r2SCAN+rVV10 shifted to the HSE06 gap run on C21H15BrN2S (space group P-1) finished: reciprocal dispersive power = 6.4
r2SCAN shifted to the HSE06 gap run on tetragonal K2SeCl2F4 (space group I4/mmm) finished: reciprocal dispersive power = 13